Simulation summary

Within CCSD(T)//ωB97X-D3(BJ), the homogeneous gas-phase protolytic reaction between GeH3F and HF producing GeH2F2 and H2 (remark: the same calculation in ωB97M-V missed its lab check on activation energies; its basis overbinds saddles with such heavy atoms, so the barrier is probably too low) is found to have a Δ‡H at 298 K (singlet PES, referenced to separated reactants) of 137.5 kJ/mol. the gas-phase abstraction Si(CH3)3(N(CH3)2) + CF3 → Si(CH3)3(N(CH2)(CH3)) + CHF3 was studied in ωB97M-V//ωB97X-D3(BJ) (remark: this method missed its lab check on activation energies), where its ΔH‡(298 K) relative to separated reactants on the doublet surface equals 6.8 kJ/mol. gas-phase abstraction from Zn(C2H5)2 by atomic oxygen to form Zn(CH3CH)(C2H5) and OH was studied in CCSD(T)//ωB97X-D3(BJ) (remark: the same calculation in ωB97M-V missed its lab check on activation energies; the saddle lies below the separated products; its basis overbinds saddles with such heavy atoms, so the barrier is probably too low), where its activation enthalpy at 298 K relative to the separated reactants on the triplet surface equals -85.3 kJ/mol. Within PW6B95-D3(BJ)//ωB97X-D3(BJ), the gas-phase ligand exchange SiH(N(CH3)2)3 + Zn(C2H5)2 → Si(CH2CH3)(N(CH3)2)3 + ZnH(C2H5) (remark: not checked against measurements) is found to have a Δ‡H at 298 K (singlet PES, referenced to separated reactants) of 85.5 kJ/mol. the formation of V(OH)Cl3I from VOCl3 and HI via gas-phase addition was studied in r²SCAN-D4//ωB97X-D3(BJ) (remark: not checked against measurements), where its Δ‡H at 298 K (singlet PES, referenced to separated reactants) equals 71.2 kJ/mol. Within r²SCAN-D4//ωB97X-D3(BJ), the gas-phase reaction HfCpCl3 + B(OH)(OSiH3)2 → Hf(OB(OSiH3)2)Cl3 + CpH (second reactant: a molecular model of boron's hydroxyl; surface modeled: silica) (remark: not checked against measurements; another of the model's groups binds in the highest saddle, which may lie too low; part of the path wasn't followed, so the barrier may be higher) is found to have a Δ‡H at 298 K (singlet PES, referenced to separated reactants) of 47.7 kJ/mol. the homogeneous gas-phase protolytic reaction between Ga(C2H5)F2 and HF producing GaF3 and C2H6 was studied in ωB97M-V//ωB97X-D3(BJ) (remark: this method missed its lab check on activation energies), where its Δ‡H at 298 K (singlet PES, referenced to separated reactants) equals 46.8 kJ/mol. the homogeneous gas reaction in which BBr3 and SiCl4 swap ligands to yield BBr2Cl and SiBrCl3 was studied in PBE0-D3(BJ)//ωB97X-D3(BJ) (remark: not checked against measurements), where its Δ‡H at 298 K (singlet PES, referenced to separated reactants) equals 119.5 kJ/mol.